With hybrid DFT (HSE06), we obtain for P_{N} in β-Si3N4 (charge +1, spin 1/2, on the N site with 3 Si at a mean 1.73 Å, about C3h symmetry, nucleus: Si with 4 N at 1.73 to 1.76 Å, 3.38 Å from the atom with the most spin, mean of 6 alike) (remark: this charge is never the stable one; the isotropic part lacks core polarization) a smallest-magnitude principal value of the ²⁹Si hyperfine tensor of 1.82 MHz, an intermediate-magnitude principal value of the ²⁹Si hyperfine tensor of 3.23 MHz and a largest-magnitude principal value of the ²⁹Si hyperfine tensor of 3.46 MHz.
With hybrid DFT (HSE06), we obtain for C on Si's site next to interstitial O in α-quartz SiO2 [P3221] (charge +1, spin 1/2, about C1 symmetry, nucleus: Si with 4 O at 1.61 to 1.62 Å, 3.75 Å from the atom with the most spin) (remark: the isotropic part lacks core polarization) a smallest-magnitude principal value of the ²⁹Si hyperfine tensor of -0.18 MHz, an intermediate-magnitude principal value of the ²⁹Si hyperfine tensor of -0.23 MHz and a largest-magnitude principal value of the ²⁹Si hyperfine tensor of -1.07 MHz.